Computed values

crystal; symmetry; theory; formation energy [eV/atom]; measured
Sc2Ni2AsP; Pmn2_1; r2SCAN; -1.18; -
OsO2; I4/m; r2SCAN; -0.94; OsO2 (P42/mnm): formation enthalpy = -70.4 kcal/mol (298 K)
LiSrVO4; I-4; r2SCAN+rVV10; -2.90; -
Li2MnN2; I-42d; r2SCAN; -0.58; -
Cu2ZnO4; P2/c; r2SCAN; -0.81; -
CaZn2As2; P-3m1; HSEsol; -0.79; -
Cu2AuZn; P4/nmm; r2SCAN; -0.10; -
RbCr3O8; C2/m; r2SCAN+U; -1.96; -